Simulation summary

Formula; Symmetry; Method; Remark; Bulk modulus [GPa]
TlIn3H4O4; P1; HSE06+D3(BJ); -; 31
AgCuCdSnSe4; I-4; PBEsol; -; 58
TiMoRu; P4/nmm; SevenNet-l3i5 (machine-learned potential); -; 217
Ni2AuIn; P4/mmm; r2SCAN; -; 164
TiIrGe; P6_3/mmc; PET-OMAD-S (machine-learned potential); -; 192
RhGaS; Pmn2_1; PBEsol; -; 134
MgTiZnGa; Pmmm; PET-MAD-S 1.6 (machine-learned potential); -; 84
Zn5S4Te; P3m1; PBEsol; -; 70
In2AlPAs2; P3m1; PET-MAD-S 1.6 (machine-learned potential); -; 64
Pd5Au2Cu; I4/mmm; EAM (force field); -; 176
AgTlGeBr6; P312; HSE06; -; 14
Cu3RhAl4; Im-3m; HSE06; -; 146
ordered In0.25Ga0.5Al0.25Sb; P-42m; optB88-vdW; -; 42
Mg2CdNi3Zn2; Immm; SevenNet-0 (machine-learned potential); -; 101
AuPS2; Pm; SevenNet-l3i5+D3(BJ) (machine-learned potential); doubtful: it relaxed to a cell whose proportions differ from the given one's by over 8%; 26
Cs2SrMnI6; Fm-3m; PBEsol; -; 19
Ti6Al3CN2; Cm; PBEsol; -; 156
SnCdSeTe; P4mm; SevenNet-l3i5 (machine-learned potential); -; 29
ordered Ti0.5Zr0.5B2; P6/mmm; r2SCAN; -; 250
Na3TiCo2O6; C2/m; SevenNet-0 (machine-learned potential); -; 88
CoAuAg2; R3m; EAM (force field); -; 131
W2IrNi; P4/mmm; PBEsol; -; 323
ordered Mg0.5Hg0.25Zn0.25Se; Pmm2; LDA; -; 56
ordered BaHf0.5Zr0.5N2; I-4; PBEsol; -; 87